Calculated properties

Compound; Case; Theory; Remark; Shortest Ti-Cu distance from the solute [Å]; Shortest Ti-Al distance from the solute [Å]; Hirshfeld magnetic moment of the Ti solute [μB]; Voronoi volume of the Ti solute [Å³]
Ti substituting for Al at the coincidence interface of Al-terminated θ-CuAl2(001) with Ti(0001); preferred site, one solute per 1.08 nm², interface cell of 3:15 surface cells, relative rotation 15°, strain applied to Ti 0.1% and -3.6%; r2SCAN; "an idealized interface, with no sites tried inside the Ti; the partner has distorted; the host has moments that may be an artifact; the interface was relaxed in a higher electronic state"; 2.56; 2.80; 0.02; 15.8